First-principles data

[SevenNet-l3i5 (machine-learned potential)] Ti5NbCo6 (space group Immm) (remark: doubtful: it relaxed to a cell whose proportions differ from the given one's by over 8%): bulk modulus = 171 GPa